amorphous HfO2 and amorphous SiO2 between TiN(001) electrodes with 1.7 more O per nm², O atom (bonded to 3 Hf at 2.11 to 2.13 Å; 2.7 Å from the defect's centre; 4.3 Å into the amorphous HfO2 from the electrode's outer plane) at H on O's site (2.1 Å into the amorphous HfO2 from the electrode's outer plane) in a stack by r²SCAN (remark: one small model of the interface) -> q_Bader(O) in the ground state -1.34 e, change in the atom's electron count on creating its core hole, for bands within about 1 eV of the Fermi level 0.00
amorphous SiO2 with 4.1 OH/nm², reaction O-[C3H9Si]* + AlMe3 → O-AlMe2* + [C3H9Si]Me (AlMe3 = trimethylaluminium) at a full inhibitor layer of (dimethylamino)trimethylsilane (bound by SiMe3(NMe2) + H* → SiC3H9* + C2H7N; 2.8 per nm²), less one molecule per cell,, 1.45 nm² supercell by ωB97M-V//r2SCAN+rVV10 (remark: not checked against measurements; one patch of a glass that a learned potential made; the slab has a lower form) -> E_TS − E(separated reactants) 1.07 eV, ΔE‡ (from the adsorbed state) 2.04 eV, reaction energy from the separated reactants to the adsorbed products -1.29 eV, overall energy change of reaction from isolated reactants to isolated products -0.83 eV
interstitial H in a heterostructure of monoclinic HfO2(010) between TiN(001) electrodes carrying 3.7 extra O per square nanometre, distance to the outermost electrode plane 2.2 Å, interface 1, sheet density 9.4×10¹³ cm⁻² by HSE (remark: one site in one model; not checked against measurements) -> defect formation energy, E_F set by the metal electrode, μ from the total energy of the H2 molecule 0.19 eV
model native oxide of Cu: Cu2O(100), bridging OH coverage 5.6 per nm², reaction RuCp2 → C10H9Ru* + H* (by C-H scission, and then H2O leaves to the gas, taking the surface's OH with it; RuCp2 = bis(cyclopentadienyl)ruthenium), 1.43 nm² supercell by HSE06-D3(BJ)//r2SCAN+rVV10 (remark: not checked against measurements; the gaseous product is hardly bound there) -> reaction energy from the separated reactants to the adsorbed products 0.30 eV
surface reaction CCO_ads → CO_ads + C_ads over Ir(211) by rev-vdW-DF2 (remark: this method missed its lab check) -> intrinsic activation energy of the surface step, from the adsorbed reactant 0.35 eV
gaseous IrCl4⁻, triplet, anion of: iridium tetrachloride by ωB97X-D3(BJ) -> zero-point vibrational energy (ZPVE) 0.130 eV, lowest harmonic vibrational frequency 26 cm^-1, highest harmonic vibrational frequency 371 cm^-1
lanthanum-doped wurtzite Al0.75Sc0.25N (16.7% of cation sites), (0001) film biaxially strained by +3%, one Al28Sc12La8N48 SQS, P reversal in 48 f.u., lowest path found, path unconstrained by HSE06 on r2SCAN+rVV10 geometries (remark: not checked against measurements) -> energy barrier to polarisation reversal, ΔE_b 19.2 meV per formula unit
amorphous InGaZnO4 generated with a cooling rate of 3 K/ps, Zn atom (bonded to 4 O; 3.51 Å from the defect) at an O vacancy holding one H (charge -1; as H on metal; the missing O was bonded to 1 Ga and 3 Zn; nearest metals Zn at 2.0 Å, Ga at 2.0 Å, In at 2.1 Å, Zn at 2.8 Å and Ga at 2.9 Å) by HSE06 on r2SCAN geometries (remark: such values missed their lab check; a learned potential made the glass; metals trap two of the electrons, and in HSE06 such forms are almost never as stable as charge +1; the sign means little, as η is near 1) -> ⁶⁷Zn C_Q 15.5 MHz
TiN (Fm-3m), free-standing 2.99 nm thick (110) film, 20 atomic layers, 300 K, current along [1-10] by RPBE on rescaled r2SCAN geometries (remark: not checked against measurements) -> G_ball/W 31.3 G₀/nm, Sharvin conductance per unit cross section G_Sh/A 0.802 ×10¹⁵ S/m², (G_bal/A)/(G_bal/A)_bulk 0.652, (σ/τ)/(σ/τ)_bulk at equal constant τ 0.461
pseudomorphic Os on W(100) by GGA-PBEsol (remark: the same calculation in r2SCAN+rVV10 missed its lab check on wetting) -> energy per atom to add ML 1, referenced to strain-free bulk metal (negative if wetting) -0.40 eV, energy per atom to add ML 2, referenced to strain-free bulk metal 1.22 eV, energy per atom to add ML 3, referenced to strain-free bulk metal 0.81 eV, energy per unit area to cover the bare substrate with one monolayer taken from the bulk metal -0.65 J m-2, binding energy per atom of the first monolayer relative to free atoms (positive = bound) 9.86 eV, energy per atom to bury the first monolayer beneath the top substrate layer 0.86 eV
(111) surface of silicon with one H atop every top-layer Si atom, etch step (*Si)GeCl3 + Cl(g) → *Si• + GeCl4(g) (Cl• breaking the last Ge-Si back bond, from the Ge side), 1.15 nm² surface cell by rev-vdW-DF2//r2SCAN+rVV10 (remark: not checked against measurements; its electronic state is in doubt) -> E_des of the gaseous product 0.35 eV
a-In–Ga–Zn–O with cation ratio In:Ga:Zn = 5:1:3, O vacancy holding one H (charge +1) by r²SCAN (remark: not checked against measurements; a learned potential made the glass; without the cell's charged background, about 0.2 eV higher per unit of positive charge; with the core hole its sign may differ; some sites aren't minima in HSE06; some sites include a lasting rearrangement of the glass) -> initial-state O 1s core-level shift (CLS) in binding energy versus the same atoms in the pristine host, averaged first over O within a 4 Å radius of the defect and then over 12 defect sites 0.07 eV, initial-state ΔE_B(O 1s) (mean for the defect's O neighbors within 4 Å, referenced to the same atoms in the defect-free cell, lowest of 12 sites) -0.11 eV, initial-state O 1s BE shift (avg. over O within 4 Å of the defect vs. same atoms without it, max. of 12 sites) 0.18 eV